Calculated properties

## AgCl, film with its surfaces parallel to the (110) planes, about 10 Å thick, with Au for the outermost Ag
PBEsol results
mean distance to the nearest neighbour: 2.673 Å
height between the outermost atoms: 7.675 Å
distance from a replaced site to the nearest atom of the rest of the film: 2.660 Å

## CaC2 in Cmcm, orthorhombic, (001) surface, 11.9 Å film
PBE results
mean distance to the nearest neighbour: 1.761 Å
distance between the film's outermost nuclei: 10.41 Å
shortest distance between two atoms: 1.306 Å

## Sr2CuO2I2 in I4/mmm, tetragonal, isolated sheet, 3 layers
PBE+D3(BJ) results
mean distance to the nearest neighbour: 2.564 Å
height between the outermost atoms: 26.32 Å
mean spacing of the layers: 9.754 Å

## W3MoSi8 in Cmmm, orthorhombic, (010) surface, 7.9 Å film
PBE results
mean distance to the nearest neighbour: 2.554 Å
distance between the film's outermost nuclei: 6.388 Å
shortest distance between two atoms: 2.533 Å

## CaCdZnSb2 in P3m1, trigonal, (11-20) surface, 9.1 Å film
PBEsol results
mean distance to the nearest neighbour: 2.807 Å
distance between the film's outermost nuclei: 7.565 Å
shortest distance between two atoms: 2.688 Å

## CdZnTe2 in I-42d, tetragonal, (110) surface, 4.4 Å film
PBEsol results
mean distance to the nearest neighbour: 2.606 Å
distance between the film's outermost nuclei: 2.935 Å
shortest distance between two atoms: 2.553 Å

## Pd3PtTe4, film with its surfaces parallel to the (10-10) planes, about 7 Å thick, with Se for the outermost Te
PBEsol results
mean distance to the nearest neighbour: 2.660 Å
height between the outermost atoms: 5.320 Å
distance from a replaced site to the nearest atom of the rest of the film: 2.624 Å

## RuCuAl4 in I422, (100) surface, 9.0 Å film
PBE results
mean distance to the nearest neighbour: 2.526 Å
distance between the film's outermost nuclei: 7.412 Å
shortest distance between two atoms: 2.497 Å

## Ni6MoSi6 in P6/mmm, hexagonal, (10-11) surface, 3.7 Å film
PBE results
mean distance to the nearest neighbour: 2.249 Å
distance between the film's outermost nuclei: 4.244 Å
shortest distance between two atoms: 2.179 Å

## CSi3 in P3m1, trigonal, (11-20) surface, 6.7 Å film
PBEsol results
mean distance to the nearest neighbour: 1.977 Å
distance between the film's outermost nuclei: 6.497 Å
shortest distance between two atoms: 1.820 Å

## romarchite (SnO), isolated sheet, 2 layers
rev-vdW-DF2 results
mean distance to the nearest neighbour: 2.244 Å
height between the outermost atoms: 7.261 Å
mean spacing of the layers: 4.908 Å

## Hf4N3 in R3m, rhombohedral, (11-20) surface, 8.0 Å film
PBE results
mean distance to the nearest neighbour: 2.140 Å
distance between the film's outermost nuclei: 6.414 Å
shortest distance between two atoms: 2.036 Å

## Zr2TiN3 in Immm, orthorhombic, (001) surface, 18.9 Å film
PBEsol results
mean distance to the nearest neighbour: 2.163 Å
distance between the film's outermost nuclei: 17.08 Å
shortest distance between two atoms: 2.046 Å

## Fe2SeTe in P4mm, sheet, 2 layers
rev-vdW-DF2 results
mean distance to the nearest neighbour: 2.432 Å
height between the outermost atoms: 9.655 Å
mean spacing of the layers: 6.201 Å

## WMo5 in C2/m, monoclinic, (100) surface, 7.7 Å film
r2SCAN results
mean distance to the nearest neighbour: 2.583 Å
distance between the film's outermost nuclei: 6.125 Å
shortest distance between two atoms: 2.538 Å

## Co2Ag in I4/mmm, (110) surface, 5.7 Å film
PBEsol results
mean distance to the nearest neighbour: 2.409 Å
distance between the film's outermost nuclei: 4.099 Å
shortest distance between two atoms: 2.248 Å

## CuInS2 in P63/mmc, hexagonal, (11-20) surface, 9.8 Å film
PBE results
mean distance to the nearest neighbour: 2.254 Å
distance between the film's outermost nuclei: 8.151 Å
shortest distance between two atoms: 2.109 Å

## K2NiF4-type Ba2RuO4 in I4/mmm, (001) surface, 20.4 Å film
PBE results
mean distance to the nearest neighbour: 2.239 Å
distance between the film's outermost nuclei: 17.68 Å
shortest distance between two atoms: 2.008 Å

## zinc-blende GaSb, (110) surface, 4.4 Å film
PBE results
mean distance to the nearest neighbour: 2.643 Å
distance between the film's outermost nuclei: 2.777 Å
shortest distance between two atoms: 2.643 Å

## rock-salt ZrN, (110) surface, 14.5 Å film
PBEsol results
mean distance to the nearest neighbour: 2.218 Å
distance between the film's outermost nuclei: 12.69 Å
shortest distance between two atoms: 2.146 Å

## TlAlPAs in Pm, monoclinic, (010) surface, 18.7 Å film
PBE results
mean distance to the nearest neighbour: 2.467 Å
distance between the film's outermost nuclei: 17.20 Å
shortest distance between two atoms: 2.337 Å

## WC in P63mc, hexagonal, (11-20) surface, 9.4 Å film
PBE results
mean distance to the nearest neighbour: 1.993 Å
distance between the film's outermost nuclei: 8.086 Å
shortest distance between two atoms: 1.965 Å

## Mg in R-3m, rhombohedral, (11-20) surface, 9.6 Å film
PBE results
mean distance to the nearest neighbour: 3.140 Å
distance between the film's outermost nuclei: 7.969 Å
shortest distance between two atoms: 3.115 Å

## YNbO4 in P2/c, monoclinic, (010) surface, 10.8 Å film
PBEsol results
mean distance to the nearest neighbour: 1.931 Å
distance between the film's outermost nuclei: 10.06 Å
shortest distance between two atoms: 1.836 Å

## α-quartz GeO2, (0001) surface, 7.7 Å film
PBE results
mean distance to the nearest neighbour: 1.784 Å
distance between the film's outermost nuclei: 5.627 Å
shortest distance between two atoms: 1.757 Å

## YScAlN3 in P3m1, (11-20) surface, 9.6 Å film
PBE results
mean distance to the nearest neighbour: 2.051 Å
distance between the film's outermost nuclei: 8.714 Å
shortest distance between two atoms: 1.878 Å

## BiSbI6, sheet
PBEsol results
mean distance to the nearest neighbour: 3.021 Å
height between the outermost atoms: 3.571 Å
lattice constant a: 7.507 Å
mean distance from Bi to its 6 nearest neighbours: 3.071 Å
mean distance from Sb to its 6 nearest neighbours: 3.014 Å

## HfO2, film with its surfaces parallel to the (100) planes, about 9 Å thick, with Ti for the outermost Hf
LDA results
mean distance to the nearest neighbour: 1.964 Å
height between the outermost atoms: 7.028 Å
distance from a replaced site to the nearest atom of the rest of the film: 1.849 Å

## Ni2SSe in P4mm, tetragonal, isolated sheet, 3 layers
rev-vdW-DF2 results
mean distance to the nearest neighbour: 2.238 Å
height between the outermost atoms: 12.26 Å
mean spacing of the layers: 4.860 Å

## La3Sc, film with its surfaces parallel to the (0001) planes, about 8 Å thick, with Lu for the outermost La
LDA results
mean distance to the nearest neighbour: 3.227 Å
height between the outermost atoms: 5.524 Å
distance from a replaced site to the nearest atom of the rest of the film: 3.239 Å

## NaKCl2 in R-3m, rhombohedral, (11-20) surface, 6.4 Å film
PBE results
mean distance to the nearest neighbour: 2.863 Å
distance between the film's outermost nuclei: 4.507 Å
shortest distance between two atoms: 2.766 Å

## Ta3Ge2Si4 in C222, orthorhombic, (001) surface, 13.3 Å film
PBE results
mean distance to the nearest neighbour: 2.573 Å
distance between the film's outermost nuclei: 11.47 Å
shortest distance between two atoms: 2.513 Å